HSE06 run on In on the As site near the interface of HfO2 on In-terminated InAs(001), 5.0 Å into the InAs from interface 2, the lower cation-terminated (001) face of InAs against HfO2, at a site bonded to 4 In (remark: one site in one model; this method missed its lab check) finished: E(+1/0) − E_V, with E_V of InAs = 0.17 eV, CTL (+1/0) depth below the InAs CBM = 0.08 eV, Fermi level above the amorphous HfO2 VBM at which charge states +1 and 0 have equal formation energy = 2.27 eV, thermodynamic transition level (+1/0), energy below the conduction band minimum of amorphous HfO2 = 3.28 eV